crystal, symmetry, case, method, remark, result
orthorhombic B₃P₂N, "Cmc2₁, orthorhombic", -, GFN1-xTB (tight binding), -, atomic volume 9.6 Å³/atom
ilmenite MgSnO₃ (112̄0) surface, -, 5.3 Å slab, GGA-PBEsol, -, IP 6.88 eV
InBi, P4/nmm, "(100) surface, 14.9 Å film", WC, -, calculated energy band gap 0.00 eV
V₃CrO₄Br₄, -, two-dimensional crystal, GGA-PBE, -, calculated energy band gap 0.00 eV
hexagonal ordered Rb₀.₅K₀.₅Ba₃, "P6̄m2, hexagonal", "neutral vacancy on the barium sublattice (VBa) (site 2 of 2), calculated in a cell of 24 atoms", r²SCAN, -, average outward relaxation of the first-neighbor shell around the defect -0.018 angstrom; maximum host-atom displacement Δr_max 0.238 angstrom
tetragonal PbS₂ (1 0 0) surface, "I4/mcm, tetragonal", 12.1 Å slab, GGA-PBEsol, -, E_surf 0.43 J m⁻²
tetragonal ordered PbSi₁.₅Ge₂.₅, "I4̄m2, tetragonal", "substitutional phosphorus impurity at the germanium site (PGe) (site 1 of 3), with 20% phosphorus", r²SCAN, -, density of states within about 0.4 eV of the Fermi energy 0.235 states/eV per atom
monoclinic ordered TiGe₀.₅Si₁.₅ (1 0 0) surface, "C2, monoclinic", 8.5 Å slab, GGA-PBE, -, mean nearest-neighbor separation 2.558 angstrom; slab thickness between the outermost nuclei 6.583 angstrom; smallest interatomic separation 2.507 angstrom
orthorhombic ordered W₀.₅Mo₀.₅Si₂ (0 1 0) surface, "Cmmm, orthorhombic", 3.9 Å slab, GGA-PBE, -, mean nearest-neighbor separation 2.514 angstrom; slab thickness between the outermost nuclei 2.474 angstrom; smallest interatomic separation 2.474 angstrom
Sn2Ge2S3Te, Pm, -, rev-vdW-DF2, -, formation energy from the elements -0.36 eV per atom
orthorhombic ordered PtGe₀.₂₅Si₀.₇₅, "Pmc2₁, orthorhombic", "neutral silicon antisite on the germanium site (SiGe), 32-atom cell, chemical potentials of the pure elements", GGA-PBE, -, defect formation energy -0.45 eV
Pt3NiSi4, P21/m, "(010) surface, 5.3 Å film", GGA-PBEsol, -, E_vac − EF 4.77 eV
Hf₂Zr₂S₄TeSe₃, -, two-dimensional crystal, HSEsol, -, electron affinity χ 5.16 eV
trigonal CoNiAs₂ (112̄0) surface, "P3̄m1, trigonal", 5.4 Å slab, GGA-PBE, -, mean nearest-neighbor separation 2.307 angstrom; slab thickness between the outermost nuclei 3.680 angstrom; smallest interatomic separation 2.261 angstrom
TiCu, Pnma, "(100) surface, 7.8 Å film", EAM (force field), -, E_surf 1.63 J m⁻²
3R-MoSe₂, -, "two-dimensional crystal, 1 monolayer", rev-vdW-DF2, -, electron affinity χ 4.03 eV
monoclinic Ta₅VC₆ (1 0 0) surface, "C2/m, monoclinic", 6.6 Å slab, r²SCAN, doubtful: it includes the strain energy of another functional's geometry, E_surf 1.39 J m⁻²
orthorhombic LiInSe₂ (0 1 0) surface, -, 4.2 Å slab, rev-vdW-DF2, doubtful: it includes the strain energy of another functional's geometry, E_surf 0.45 J m⁻²
trigonal LiAg₂, "P3̄m1, trigonal", -, GGA-PBE, -, formation energy from the elements -0.13 eV per atom
M'-LuTaO4, P2/c, "(010) surface, 10.8 Å film", GGA-PBEsol, -, IP 7.71 eV
Pt2Si, I4/mmm, "(100) surface, 3.9 Å film", GGA-PBEsol, -, E_surf 1.80 J m⁻²
Fe5Co2, C2/m, "(110) surface, 3.8 Å film", GGA-PBEsol, -, magnetic moment 2.51 μB/atom
hexagonal Au₃Ag₅, "P6̄m2, hexagonal", -, r²SCAN, -, density of states within about 0.4 eV of the Fermi energy 0.285 states/eV per atom
zinc blende AlP (1 1 0) surface, "F4̄3m, cubic", 11.6 Å slab, r²SCAN, doubtful: it includes the strain energy of another functional's geometry, E_surf 1.04 J m⁻²